Calculated properties

SOGGA gives monoclinic In6GaAs3Sb4 [Cm] (under an applied pressure of 4 GPa) a lowest ω_opt(Γ) (< 0 if imaginary) of 19.46 cm⁻¹. mBEEF gives MoCo2 [Cmcm] a theoretical electronic band gap of 0.00 eV.